Computed values

[RPBE//rev-vdW-DF2] reaction Mo(N(CH3)2)(NH2)* → Mo(N(CH3)2)* + NH2* on Mo/N-terminated β-Mo2N(001) (remark: this method puts whole depositions too far uphill): reaction energy (each species adsorbed separately) = 0.94 eV
[HSE06 hybrid DFT] HfSiO4 [I41/amd], vacancy of O next to interstitial H, charge -2, spin 1/2, about C1 symmetry, nucleus: O with 1 Si at 1.62 Å and 2 Hf at 2.17 to 2.19 Å, 3.7 Å from the atom with the most spin: isotropic ¹⁷O hyperfine coupling a = -11.3 MHz, axial ¹⁷O hyperfine coupling b (A∥ = a + 2b) = -2.52 MHz, quadrupole coupling eQVzz/h of ¹⁷O = -2.87 MHz, field-gradient asymmetry η = 0.89, net spin on the atom (in its Voronoi cell) = 0.044 electrons, net s spin on the atom (in its PAW sphere) = 0.001 electrons